Computed values

DFT (PBEsol) gives the MnFeB2(100) surface (space group Pmn21) (7.4 Å thick film) a density of states within about 0.2 eV of the Fermi energy of 0.496 states/eV per atom, a spin polarization near the Fermi level of -55.37 % and a highest spin moment of any atom of 2.477 Bohr magnetons.
DFT (PBEsol) predicts that the HfWN2(10-10) surface (space group P-3m1) (5.0 Å thick film) has a WF of 3.80 eV.